Calculated properties

| formula | case | method | remark | initial-state ΔBE(O 1s) vs. the O mean in the defect-free film [eV] | initial-state O 1s core-level binding energy shift relative to the same atom in the defect-free structure [eV] |
|---|---|---|---|---|---|
| amorphous In-Ga-Zn oxide (In:Ga:Zn = 2:2:1) | O atom (bonded to 1 Ga and 3 Zn; 3.48 Å from the defect) at interstitial H (charge -1; as H on metal; nearest metals Ga at 1.6 Å, Ga at 2.4 Å, Zn at 2.5 Å, Zn at 3.0 Å and In at 3.5 Å) | DFT-r2SCAN | not checked against measurements; a learned potential made the glass; usually not the lowest form at this charge; includes a lasting rearrangement of the glass; without the cell's charged background, about 0.2 eV higher per unit of positive charge; with the core hole its sign may differ | -0.42 | -0.40 |
| amorphous InGaZnO4 | O atom (bonded to 1 In and 3 Zn; 2.65 Å from the defect) at interstitial H (charge -1; as a hydroxyl; nearest metals Zn at 2.4 Å, Ga at 2.4 Å, Zn at 2.5 Å, In at 2.7 Å and In at 2.8 Å) | DFT-r2SCAN | not checked against measurements; a learned potential made the glass; metals trap two of the electrons, and in HSE06 such forms are almost never as stable as charge +1; without the cell's charged background, about 0.2 eV higher per unit of positive charge; with the core hole its sign may differ | -0.12 | -0.05 |
| amorphous oxide with a metal composition of In:Ga:Zn = 3:1:2 | O atom (bonded to 4 In; 2.60 Å from the defect) at an O vacancy holding one H (charge -1; as H on metal; the missing O was bonded to 4 In; nearest metals In at 1.9 Å, In at 2.0 Å, In at 2.3 Å, In at 2.3 Å and Ga at 3.5 Å) | DFT-r2SCAN | not checked against measurements; a learned potential made the glass; metals trap two of the electrons, and in HSE06 such forms are almost never as stable as charge +1; without the cell's charged background, about 0.2 eV higher per unit of positive charge; with the core hole its sign may differ | 0.43 | -0.14 |
| amorphous oxide with a metal composition of In:Ga:Zn = 2:1:1 | O atom (bonded to 2 In and 1 Zn; 3.31 Å from the defect) at an O vacancy holding two H (charge 0; as two H on metals; the missing O was bonded to 1 In, 1 Ga and 2 Zn; nearest metals In at 1.9 Å, Ga at 2.0 Å, Zn at 2.1 Å, Zn at 2.2 Å and Zn at 3.6 Å) | DFT-r2SCAN | not checked against measurements; a learned potential made the glass; with the core hole its sign may differ | -0.46 | 0.01 |
| amorphous In-Ga-Zn oxide (In:Ga:Zn = 10:1:1) | O atom (bonded to 2 In and 1 Zn; 3.65 Å from the defect) at interstitial H (charge +1; as a hydroxyl; nearest metals In at 2.7 Å, In at 2.7 Å, In at 2.8 Å, In at 2.8 Å and In at 2.9 Å) | DFT-r2SCAN | not checked against measurements; a learned potential made the glass; without the cell's charged background, about 0.2 eV higher per unit of positive charge; with the core hole its sign may differ | -0.41 | 0.06 |
| a-Ga-Zn-O (cation ratio Ga:Zn = 1:1) | O atom (bonded to 3 Zn; 3.35 Å from the defect) at an O vacancy (charge +2; the missing O was bonded to 2 Ga and 2 Zn; nearest metals Ga at 1.8 Å, Ga at 2.4 Å, Zn at 2.5 Å, Zn at 2.8 Å and Zn at 2.8 Å) | DFT-r2SCAN | not checked against measurements; a learned potential made the glass; includes a lasting rearrangement of the glass; without the cell's charged background, about 0.2 eV higher per unit of positive charge; with the core hole its sign may differ | -0.74 | 0.34 |